CNNbTa (space group C2)
functional: DFT (r2SCAN)
volume per atom: 11.1 Å³/atom